Computed values

## intermetallic WMoPtNi [Pmmm]
PBEsol results
ΔH_f: -0.13 eV/atom

## La2Pt [I4/mcm]
HSE06 results
ΔH_f: -0.82 eV/atom

## scandium indium bismuth oxide (ScIn3Bi2O4) [Amm2]
LDA results
ΔH_f: -1.43 eV/atom

## Ac2Lu2TeS5 [Amm2]
HSE06 results
ΔH_f: -2.22 eV/atom